PET-OMat-S (machine-learned potential) run on NbMo2Si6 (C222) finished: isotropic shear modulus μ (Hill approximation) = 137.5 GPa, Hill-averaged Young's modulus = 333.6 GPa, isotropic Poisson ratio (VRH) = 0.213, aggregate compressional wave velocity VP = 7.920 km/s, speed of sound (shear waves, polycrystal) = 4.784 km/s, θD from elastic constants = 654.6 K